Computed values

| formula | case | theory | remark | site-to-site standard deviation of the formation energy in charge state -1 [eV] |
|---|---|---|---|---|
| V_O filled by one H in amorphous InGaZnO4 (cooling rate = 3 K/ps) | Fermi level at the conduction-band minimum, relative to ½O2 and ½H2 | r2SCAN | a learned potential made the glass; not checked against measurements; some of its traps are shallow in r2SCAN, and may ionise in a larger cell | 0.43 |